TiTaNi2AlSi3 (space group Pmm2) / r2SCAN meta-GGA / average distance d_avg from Si to the 12 nearest atoms: 2.720 Å
Ni2VTiSiGe3 (space group C2/m, monoclinic) / r2SCAN meta-GGA / average distance d_avg from Si to the 12 nearest atoms: 2.672 Å / average distance d_avg from Ge to the 12 nearest atoms: 2.672 Å